PBEsol run on α-cristobalite SiO2(101) with 4.9 single silanols per nm², band of the skeletal bend at C bonded to three C and Hf (mixed with the skeletal bend at Hf bonded to six C and two O; skeletal bend at CH bonded to two C and Hf; the lower in wavenumber of 2 such; one mode per cell) at the reacting site after the step O-H* + Hf(MeCp)2Me(OMe) → O-Hf(MeCp)Me(OMe)* + MeCpH, 1.6 nm² cell (remark: not checked against measurements; the product may have lower forms; rough, from few k-points) finished: integrated IR absorption intensity per cell, summed over both in-plane polarisations = 1.8 km/mol